Compound  Space group  Case  Functional  Remark  Result
monoclinic Cd<sub>30</sub>S<sub>11</sub>Se<sub>21</sub>Sn  Cm, no. 8  -  r²SCAN+rVV10  -  E<sub>form</sub> -0.7 eV/atom
rhombohedral InMg<sub>3</sub>Te<sub>4</sub>  R-3m, no. 166  -  r²SCAN  -  density 5.30 g/cm3; E<sub>hull</sub> (compound itself excluded from the hull) 98 meV/atom; cohesive energy 2.89 eV/atom; Fermi-level density of states 0.23 per eV per atom
alpha-BBO (BBO)  -  -  r²SCAN  -  self-trapped hole (STH) binding energy 0.81 eV; hole polaron level depth (ε<sub>pol</sub> − E<sub>VBM</sub>) 2.15 eV
cubic PdSr<sub>8</sub>  Fm-3m, no. 225  -  GGA-PBEsol  -  E<sub>form</sub> -0.2 eV/atom
triclinic ordered Ti<sub>3</sub>Sn<sub>2</sub>W<sub>1.5</sub>Mo<sub>0.5</sub>O<sub>16</sub>  P1, no. 1  -  r²SCAN+rVV10  -  E<sub>form</sub> -2.6 eV/atom
monoclinic BiLiSeSr<sub>2</sub>  P2<sub>1</sub>/m, no. 11  -  r²SCAN  -  E<sub>form</sub> -1.5 eV/atom
monoclinic ordered Mg<sub>0.5</sub>Cd<sub>0.5</sub>BeS<sub>2</sub>  Pc, no. 7  -  r²SCAN  -  density 3.15 g/cm3; E<sub>hull</sub> (compound itself excluded from the hull) 42 meV/atom; cohesive energy 3.96 eV/atom
NdCu3Ni4O12  Im-3  neutral vacant O site  r²SCAN  4f moments left out  vacancy-induced change in total magnetic moment 0.00 Bohr magnetons
Zn17Zr17TaN36  Cm  -  r²SCAN  -  calculated VBM–CBM gap 0.0 eV
orthorhombic AcO<sub>4</sub>RbSi(210) surface  Pnma, no. 62  -  r²SCAN  -  surface energy 0.7 J/m2
triclinic Ba<sub>24</sub>BiIn<sub>15</sub>P<sub>32</sub>  P1, no. 1  -  HSEsol  -  net magnetization 0.0 μB/atom
monoclinic Hf<sub>3</sub>O<sub>8</sub>Sn  P2/c, no. 13  -  r²SCAN  -  E<sub>form</sub> -3.3 eV/atom
Sc4Zr3Pt8  Pm-3m  (211) surface  r²SCAN  -  surface energy 1.4 J/m2
orthorhombic Al<sub>5</sub>GeZr<sub>2</sub>(001) surface  Cmmm, no. 65  -  r²SCAN  -  work function 4.0 eV
orthorhombic Ga<sub>16</sub>SbY<sub>7</sub>  Amm2, no. 38  -  r²SCAN  -  E<sub>form</sub> -0.6 eV/atom
tetragonal Mg<sub>5</sub>Mo<sub>6</sub>O<sub>15</sub>  I-4m2, no. 119  -  r²SCAN  -  mean atomic volume 11 A^3/atom